{"compound": "[Pb(C₁₀H₁₂N₂O₈)]²⁻ anion in water", "system": "roughly trigonal prismatic, singlet, ligand bound by 2 amine N and 4 carboxyl O; ligand, in any protonation state: ethylenediaminetetraacetate", "method": "ωB97M-V/SMD//B3LYP-D4 with no outer waters", "minimum Wiberg bond order between Pb and a carboxyl O of the ligand": 0.18, "maximum Pb–O(carboxyl) Wiberg bond index (WBI)": 0.24, "Wiberg bond order of the Pb–N(amine) bond": 0.26}